First-principles data

Compound; Space group; System; Functional; Remark; Result
gaseous NMe2Pr; -; name: N,N-dimethylpropylamine; CCSD(T)//ωB97X-D3(BJ); -; "vertical ionization energy 8.36 eV; adiabatic ionization energy 7.63 eV"
an isolated pair of neutral P and Se atoms; -; lowest electronic state found, spin-unrestricted; scalar-relativistic r2SCAN; -; "net number of unpaired spins (0.2 Å apart) 1; net number of unpaired spins (0.25 Å apart) 5; net number of unpaired spins (0.3 Å apart) 1; net number of unpaired spins (0.35 Å apart) 3; net number of unpaired spins (0.4 Å apart) 3; net number of unpaired spins (0.45 Å apart) 3"
transition state of the gas-phase silylation Rh(cod)Cp + SiH4 → Rh(SiH3)(cod) + CpH; -; "singlet path, step 2 of 2; cod: 1,5-cyclooctadiene"; ωB97X-D3(BJ); -; "H-C distance (bond that the reaction forms) 1.64 Å; H-C Mayer bond order (bond that the reaction forms) 0.33"
SiF2I adsorbed on Ni-terminated δ-Ni2Si(100) (axes b < a < c); -; -; rev-vdW-DF2; "this method missed its lab check; a bond is so stretched that an adsorbate may be little more than its pieces"; formation energy (against HF(g), SiH4(g), HI(g) and H2(g)) -5.19 eV
GaAs; -; As_{i} defect, charge 0, spin 1/2, about Cs symmetry, nucleus: Ga with 4 As at 2.44 to 2.46 Å, 5.6 Å from the atom with the most spin, mean of 2 alike; hybrid DFT (HSE06); -; "net spin on the atom (in its Voronoi cell) 0.014 electrons; net s spin on the atom (in its PAW sphere) 0.002 electrons; net p spin on the atom (in its PAW sphere) 0.009 electrons; net d spin on the atom (in its PAW sphere) 0.001 electrons"
SiC; P63mc; Tl on Si's site at the stacking fault (4,1) on (0001), 4H polytype, Zhdanov numbers counted towards the Si face, charge -1; PBEsol on rescaled r2SCAN geometries (VASP); "not checked against measurements; uncertain by about 0.005 eV from the potential step across the fault"; "segregation energy (on the site nearest the fault plane, negative if bound, from the bulk's hexagonal site, from the side of the polar fault on which the guest's energy is lower) 0.012 eV; segregation energy (on the lowest site near the fault, negative if bound, from the bulk's hexagonal site, from the side of the polar fault on which the guest's energy is lower) -0.070 eV"
Mg at the Σ5(001) twist GB in fcc Cu; -; substituting for Cu, 1.56 solute atoms per nm²; r2SCAN + Landauer transport; "this method missed its lab check on pure metals' clean boundaries; may not be converged"; "specific resistance added to the clean boundary's 0.012 fΩ m²; specific resistance 0.170 fΩ m²; mean electron reflection probability 15.8 %; Landauer conductance per area 0.9316 ×10¹⁵ S/m²"
gaseous GeHCl2; -; name: dichlorogermyl radical; ωB97X-D3(BJ); -; "Ge-H distance 1.548 Å; Ge-Cl distance (center to ligand) 2.144 Å; Cl-Ge-Cl angle 108 degrees; Cl-Ge-H angle 108 degrees"
noncentrosymmetric orthorhombic Pca2₁ polymorph of Hf0.5Zr0.5O2; -; clamped to the polar phase's (001) plane at -1% biaxial strain, in its own lowest orientation, one quasi-random Hf16Zr16O64 cell; HSE06 on r2SCAN+rVV10 geometries; not checked against measurements; "highest filled level relative to the polar Pca21 film's (aligned at the anions) 0.00 eV; lowest empty level relative to the polar Pca21 film's (aligned at the anions) 0.00 eV"
bond scission of adsorbed CH3CHNHCH3 that gives CH3CNHCH3* and H* on rhodium (111); -; -; optB88-vdW//rev-vdW-DF2; the same calculation in rev-vdW-DF2 missed its lab check; activation barrier from the adsorbed reactant 0.58 eV
Si–N scission of a water-solvated silicon nitride cluster (Si(NH2)2(OH)-N(SiH3)2) by HF in combination with the H3O⁺ cation; -; 3 further explicit waters, etchant at 1 mol/L, its parts already together, associative path; ωB97M-V/SMD//B3LYP-D4; "this method missed its lab check; the change with temperature is unreliable; probably overstates the barrier, as another protonated group would leave first; ωB97M-V's Si-N barriers are far below those from measured etch rates"; "Gibbs energy barrier at 80 °C (largest rise from the reactants or any minimum reached first) 45.1 kJ/mol; log10 of the Eyring rate per bond in s⁻¹ (80 °C, 1 mol/L of preassociated etchant) 6.2"
α-cristobalite SiO2(101) surface with 4.9 single silanol groups per nm²; -; "Cl atom (bonded to V; accepting an H bond from O; one of 3 alike) of intact adsorbed VOCl3, coverage 0.61 per nm²"; HSE06 ΔSCF on r2SCAN+rVV10 geometries; its lab check passed, but had no case like this; core-level Cl 2p3/2 binding energy (from the vacuum level of the adsorbate-free surface, calibrated to one measured line) 204.99 eV